DFT results

gas-phase reaction NbF → Nb + F
functional: PBE0-D3(BJ)
Nb-F distance to the leaving ligand in the reactant: 1.873 Å
total Wiberg-Mayer bond order to the leaving ligand: 0.91
relaxed force constant of the bond that breaks: 397 N/m
Bader charge on the leaving ligand in the reactant: -0.70 e
electronic dissociation energy to unrelaxed fragments: 553 kJ/mol